Calculated properties

Within DFT (PBEsol), Fe substituting for Co (site 2 of 2) in Co2Pt4AuCu (P4mm) (12.5% Fe) is found to have a density of states within about 0.4 eV of the Fermi level of 0.954 states/eV per atom, a spin polarisation near the Fermi level of -34.53 %, a net spin moment of the cell of 20.85 μB and a largest spin moment on one atom of 3.050 μB. Within DFT (PBEsol), AlB2-type zirconium boride (P6/mmm) is found to have a density of states within about 0.4 eV of the Fermi level of 0.107 states/eV per atom. Within SevenNet-0 (machine-learned potential), ordered Ga$_{0.5}$Al$_{0.5}$Sb$_{0.25}$P$_{0.75}$ (Pm) is found to have a longitudinal speed of sound in a polycrystal of 5.443 km/s, a transverse speed of sound in a polycrystal of 2.797 km/s and an elastic Debye temperature of 330.1 K. Within MS0, CaLa$_2$In$_9$ (P4/mmm) is found to have a density of states within about 0.4 eV of the Fermi level of 0.489 states/eV per atom.